Q: What does detailed balance with unit sticking on optB88-vdW//rev-vdW-DF2 give for adsorbed CH3NH2 on Al-terminated Al3Ta(110) (remark: the same calculation in rev-vdW-DF2 missed its lab check on binding energies)?
A: The log10 of the desorption rate constant in s⁻¹ (200 °C) is 5.6, the log10 of the desorption rate constant in s⁻¹ (300 °C) is 7.5 and the log10 of the desorption rate constant in s⁻¹ (400 °C) is 8.7.

Q: What does r²SCAN with a full core hole give for an O atom (neighbours Ga at 1.83 Å (which has 5 O), In at 2.05 Å (5 O), In at 2.12 Å (5 O)) in amorphous ternary oxide containing indium and gallium in a mole ratio of 1 to 1 (defect-free, quenched sample 4, 1 eV broadening, energy scale calibrated to ZnO's measured peak) (remark: such values missed their lab check; a learned potential made the glass)?
A: The onset of the O K-edge absorption (where the cross-section reaches 0.25 Mb) is 532.06 eV, the centroid of the O K-edge absorption (over 528 to 548 eV) is 538.51 eV, the peak energy of the O K-edge absorption (1st of 2 peaks) is 534.2 eV and the peak energy of the O K-edge absorption (2nd of 2 peaks) is 537.7 eV.

Task: estimate the transition-state theory on r²SCAN+rVV10 result for MoOCl4 adsorbed on a full inhibitor layer of pyridine (bound by pyridine → C5H4N* + ½ H2; 4.7 per nm²), less one molecule per cell, on W(110) (clean surface) (1.48 nm² cell, gas at 10 Pa) (remark: not checked against measurements; the inhibitors move aside, over an unknown barrier; with estimated vibrations).
Answer: log10 of the equilibrium fractional coverage by the intact molecule, ignoring reactions (400 °C) 0.0

Task: estimate the r²SCAN+rVV10//rev-vdW-DF2 result for the reaction Ru(tmm)(CO)3* → Ru(CH2C(CH)CH2)(CO)3* + H* on Al-terminated RuAl(100) (tmm: trimethylenemethane) (remark: the same calculation in rev-vdW-DF2 missed its lab check).
Answer: activation barrier from the adsorbed reactant 1.33 eV and energy of the transition state relative to the gas-phase reactant -0.20 eV

Task: estimate the HSE06 on r²SCAN geometries result for a Ga atom (bonded to 4 O; to 5 O without the defect; 3.41 Å from the defect) at interstitial H (charge -1; as a hydroxyl; nearest metals Ga at 2.4 Å, Zn at 2.5 Å, In at 3.1 Å, Ga at 3.4 Å and Zn at 3.7 Å) in amorphous In-Ga-Zn-O (In:Ga:Zn = 1:3:2) (remark: such values missed their lab check; a learned potential made the glass; it may ionize in a larger cell; metals trap two of the electrons, and in HSE06 such forms are almost never as stable as charge +1).
Answer: quadrupole coupling C_Q of ⁷¹Ga -21.0 MHz

Q: What does LC-ωPBE-D3(BJ)/SMD//B3LYP-D4 give for the aqueous cleavage of the B-O bond of B(OH)2-OSi(OH)3 (a cluster model of borosilicate glass) by HF with H3PO4 (3 further explicit waters, etchant at 1 mol/L, its parts already together, associative path) (remark: this method missed its lab check)?
A: The Gibbs energy of the product complex relative to the separated reactants (25 °C) is 16.0 kJ/mol.

Task: estimate the harmonic transition-state theory on RPBE//rev-vdW-DF2 result for the reaction Rh(cod)(Cp)* + O* → Rh(cyclo[CH2CH2CHCHCH2CHCHCH])(Cp)* + OH* on Rh(111) (cod: 1,5-cyclooctadiene) (remark: a bond is so stretched that an adsorbate may be little more than its pieces; DFT didn't follow the whole path).
Answer: log10 of the backward rate constant in s⁻¹ (300 °C, per site at unit coverages) -1.2

Task: estimate the GGA-PBEsol result for Ta6 cluster adsorbed on the bare TiN(111) surface with Ti termination (lowest form found, unreacted with the surface) (remark: the same calculation in r2SCAN+rVV10 missed its lab check; a larger cell may hold a lower, longer shape; the slab's magnetism may be an artefact).
Answer: energy per atom relative to the bulk metal 0.96 eV, binding energy per atom against free atoms (positive if bound) 7.97 eV, energy to split into adsorbed clusters of 4 and 2 atoms 1.61 eV and energy to split into adsorbed clusters of 3 and 3 atoms 1.74 eV

Task: estimate the RPBE//rev-vdW-DF2 result for the loss of one H atom from adsorbed CH2CCHCCH2 to the Al/Ni-terminated NiAl(110) surface, leaving CH2CCHCCH* and H* (remark: not checked against measurements).
Answer: reaction energy (each species adsorbed separately) 0.31 eV

Task: estimate the ωB97M(2)//PBE0-D3(BJ) result for the gas-phase reaction SO2Cl2 → SOCl2 + O (remark: not checked against measurements).
Answer: bond dissociation enthalpy at 298 K 392.1 kJ/mol

Q: What does LDA on r²SCAN+rVV10 geometries give for an isolated slab with 6 metal-atom layers built from bulk ferroelectric Pca21 ZrO2 in the (001) orientation (polar axis c, 1×2 cell, with 1 × (O²⁻ added on the positive face and O²⁻ taken off on the negative face) per 53 Å² cell) (remark: not checked against measurements; rough, as the bare film leaves this phase)?
A: The energy change from the bare film (per pair of charges put on the faces, negative if favorable) is 0.805 eV.

Q: What does transition-state theory on rev-vdW-DF2//r²SCAN+rVV10 give for bis(ethylcyclopentadienyl)ruthenium adsorbed on a full inhibitor layer of bis(dimethylamino)dimethylsilane (bound by SiMe2(NMe2)2 + H* → SiC4H12N* + C2H7N; 1.7 per nm²) on amorphous HfO2 with 6.7 OH per nm² (1.19 nm² cell, gas at 10 Pa) (remark: not checked against measurements; one patch of a glass that a learned potential made; with estimated vibrations)?
A: The log10 of the equilibrium fractional coverage by the intact molecule, ignoring reactions (250 °C) is -8.7.

Q: What does r²SCAN with a full core hole give for an O atom (neighbours Ga at 1.83 Å (which has 4 O), Zn at 1.91 Å (5 O), In at 2.14 Å (5 O)) in a-InGaZnO4 (cooling rate 3 K/ps) (defect-free, quenched sample 1, 1 eV broadening, energy scale calibrated to ZnO's measured peak) (remark: not checked against measurements; a learned potential made the glass)?
A: The peak cross-section of the O K-edge absorption (the only peak) is 1.17 Mb.

Task: estimate the r²SCAN+rVV10 result for a metal–ferroelectric–metal stack (P4mm BaTiO3 (001) film, NiAl (001) electrodes with Ni termination, short-circuited) (16 cation planes thick, ending in TiO2 below and BaO above, CsCl-type NiAl strained to fit the film, abrupt single-domain model, polarized toward the top interface, reached by spontaneous reversal from the opposite polarity) (remark: not checked against measurements).
Answer: out-of-plane strain in the film's middle (relative to the bulk at the same in-plane lattice) 0.0 % and mean out-of-plane polar cation-anion offset in the bulk 0.14 Å

Task: estimate the optB88-vdW//rev-vdW-DF2 result for the surface reaction CH2CH(ads) + O(ads) → CH2C(ads) + OH(ads) on Ni(111) (remark: not checked against measurements).
Answer: reaction energy (each species adsorbed separately) -0.14 eV

Task: estimate the GGA-PBEsol result for decohesion at a (0001) layer of interstitial hydrogen atoms in hexagonal Co (cobalt) [P6_3/mmc, hexagonal] (19.12 H per nm² or 1 per primitive cell of the plane, neutral cell, cut between atomic planes 1.98 Å apart, with H on the relaxed surface after cleaving).
Answer: work function (of the face with H) 4.92 eV

Q: What does rev-vdW-DF2//r²SCAN+rVV10 give for OH adsorbed on α-cristobalite SiO2(101) with 4.9 Si-CH3 per nm² (coverage 0.61 per nm², intact) (remark: not checked against measurements; at best metastable, as a reacted form is lower in r2SCAN+rVV10)?
A: The adsorption energy (negative if bound) is -0.32 eV.

Task: estimate the r²SCAN result for an O atom (bonded to 4 In; 3.57 Å from the defect) at interstitial H (charge +1; as a hydroxyl; nearest metals In at 2.6 Å, In at 2.6 Å, In at 2.8 Å, In at 2.9 Å and In at 3.1 Å) in amorphous In-Ga-Zn-O (In:Ga:Zn = 3:1:1) (remark: such values missed their lab check; a learned potential made the glass).
Answer: quadrupole coupling C_Q of ¹⁷O 2.52 MHz and field-gradient asymmetry η 0.39

Q: What does r²SCAN ΔSCF give for the vacancy-vacancy pair (V_As–V_Ga) in GaAs (gallium arsenide) (charge 0, atom: Ga with 3 As at 2.39 to 2.40 Å, 3.0 Å from the defect) (remark: such values missed their lab check, which had only other elements; one k-point can split like atoms by about 0.3 eV; less sure, as charge may have moved towards the hole)?
A: The core-level Ga 2p binding-energy shift (relative to the perfect crystal) is 0.64 eV and the final-state (screening) part of the Ga 2p shift (relative to the perfect crystal) is -0.04 eV.

Q: What does CCSD(T)//ωB97X-D3(BJ) give for gaseous CFI (name: fluoroiodomethylene) (remark: not checked against measurements)?
A: The vertical electron affinity is 1.06 eV, the adiabatic electron affinity is 1.54 eV and the anion vertical detachment energy is 1.95 eV.

Task: estimate the transition-state theory on CCSD(T)//PBE0-D3(BJ) result for the gas-phase reaction AlH3 + H2O → AlH2(OH) + H2 (remark: not checked against measurements; the reactants first form a complex; the barrier from the reactants' complex may be much higher).
Answer: log10 of the rate per molecule in s⁻¹ under 100 Pa of the co-reactant (200 °C) 5.3, log10 of the rate per molecule in s⁻¹ under 100 Pa of the co-reactant (300 °C) 5.0 and log10 of the rate per molecule in s⁻¹ under 100 Pa of the co-reactant (400 °C) 4.8

Task: estimate the a mean-field microkinetic model on optB88-vdW//rev-vdW-DF2 (worse than guessing on published processes) result for thermal ALD of Ir on Ir(111) from IrCp(CO)2, then N2O (doses: 10 Pa for 2 s then 100 Pa for 10 s, with 5 s purges) (remark: this model missed its lab check; the precursor already loosens a ligand as it lands; the model has no sink for the precursor's carbon, so any that stays limits growth; self-limited growth; the outcome rests on a by-product's vapour pressure, which is very unsure).
Answer: net Ir growth per cycle (400 °C) 2.5 atoms/nm²

Task: estimate the harmonic transition-state theory on rev-vdW-DF2 result for the reaction C2H6* → C2H5* + H* on Si-terminated PtSi(011) (axes b < a < c) (remark: this method missed its lab check on barriers).
Answer: log10 of the forward rate constant in s⁻¹ (200 °C) 0.2, log10 of the forward rate constant in s⁻¹ (300 °C) 2.0, log10 of the forward rate constant in s⁻¹ (400 °C) 3.4, log10 of the backward rate constant in s⁻¹ (300 °C, per site at unit coverages) -6.0 and log10 of the reaction probability per collision from the gas (300 °C) -9.9

Task: estimate the TASK on r²SCAN geometries result for InAs (F-43m) with Tl replacing 3.12% of the In atoms (5.6×10²⁰ cm⁻³) (periodic array of neutral dopants, at the undoped r2SCAN+rVV10 lattice, no spin-orbit coupling) (remark: not checked against measurements).
Answer: band velocity relative to the undoped band's (corrected for the array's band folding, conduction band, at the level that one electron per dopant would reach) 0.97, spectral weight kept by the unfolded band (conduction band, at the level that one electron per dopant would reach) 85 %, share of the band on Tl (conduction band, at the level that one electron per dopant would reach) 8.3 % and share of the band on the replaced atom before doping (conduction band, at the level that one electron per dopant would reach) 1.8 %

Q: What does transition-state theory on optB88-vdW//r²SCAN+rVV10 give for the reaction O-H* + MoO2Cl2 → O-MoO2Cl* + HCl at a full inhibitor layer of (dimethylamino)trimethylsilane (bound by SiMe3(NMe2) + H* → SiC3H9* + C2H7N; 3.9 per nm²) on amorphous Ta2O5 with 4.7 OH/nm² (1.27 nm² cell, gas at 10 Pa) (remark: not checked against measurements; from a constrained structure, not a true saddle; one patch of a glass that a learned potential made; the constraint may raise the top; the slab has a lower form; the true top may be higher; with estimated vibrations)?
A: The log10 of the net rate per site in s⁻¹, ignoring competing reactions (250 °C) is -22.5, the log10 of the net rate per site in s⁻¹, ignoring competing reactions (400 °C) is -17.9 and the log10 of the net rate per site in s⁻¹, ignoring competing reactions (550 °C) is -14.9.

Task: estimate the HSE06 result for near-interfacial oxygen vacancy in the Al2O3/GaN(0001) system (1.1 Å into the amorphous Al2O3 from interface 1, the Ga face, (0001), of GaN against Al2O3, at a site bonded to 2 Al + 1 Ga) (remark: one site in one model).
Answer: net spin moment (charge state +2) 0.00 μB and shortest distance across the vacancy, Ga-Al (charge state +2) 3.88 Å

Task: estimate the rev-vdW-DF2//r²SCAN+rVV10 result for the etch step (*N)2(*NH)SiF + HF(g) + NH3(g) → (*N)2SiF2···*NH2 + NH3(g) (HF adding across the Si-N back bond (to *NH), with NH3 as the proton's relay) on β-Si3N4(0001) with 6.0 F and 6.0 NH per nm² (1.50 nm² cell) (remark: not checked against measurements).
Answer: co-adsorption energy of both molecules before reaction (negative if bound) -1.18 eV, reaction energy (from the separated reactants to the separated products) 0.23 eV, reaction energy (from the separated reactants to the adsorbed products, before desorption) -0.22 eV and desorption energy of the gaseous product 0.45 eV

Task: estimate the LC-ωPBE-D3(BJ)/SMD//B3LYP-D4 result for Ge–Ge bond rupture on HF2⁻ attack in aqueous medium (germanium represented by the cluster GeH(GeH3)F–GeH3) (3 further explicit waters, etchant at 1 mol/L, associative path) (remark: this method missed its lab check; the change with temperature is unreliable; ωB97M-V's barriers for Ge and SiGe are far above those from measured etch rates).
Answer: log10 of the Eyring rate per bond in s⁻¹ (80 °C, 1 mol/L of etchant) -11.5

Q: What does ωB97M-V//ωB97X-D3(BJ) give for gaseous InMe2(nBu) (name: butyldimethylindium)?
A: The change in the cation's energy on relaxing from the neutral's geometry is -1.08 eV.

Q: What does r²SCAN+rVV10 give for the reaction Hacac → C5H7O2* + H* (by C-H scission; Hacac = acetylacetone (enol)) on Cu(111) (clean surface) (0.88 nm² cell) (remark: this method missed its lab check on barriers)?
A: The activation barrier (from the adsorbed state) is 0.88 eV and the transition-state energy (relative to the separated reactants) is 0.07 eV.

Task: estimate the harmonic transition-state theory on RPBE//rev-vdW-DF2 result for the reaction Mo((CH3)3CN)2(N(CH3)2)2* → Mo((CH3)3CN)2(CH3NCH2)(N(CH3)2)* + H* on Mo(110) precovered with 4.6 NH per nm² (1.75 nm² cell) (remark: may be too fast, as any rise to the separated fragments isn't counted; the reactant is unbound in this method, so this means little).
Answer: log10 of the forward rate constant in s⁻¹ (200 °C) 9.6, log10 of the forward rate constant in s⁻¹ (300 °C) 10.2 and log10 of the forward rate constant in s⁻¹ (400 °C) 10.7

Task: estimate the r²SCAN result for interstitial O in amorphous In-Zn oxide (In:Zn = 5:1) (at a site where it rests at charge 0 as a peroxide ion, with O bonded to In at 2.13 Å, In at 2.21 Å, and O bonded to In at 2.14 Å, In at 2.33 Å, In at 2.63 Å) (remark: a learned potential made the glass; not checked against measurements, and a related check on crystals missed; a single hole may be bound too weakly; one site in one model).
Answer: effective correlation energy U -0.67 eV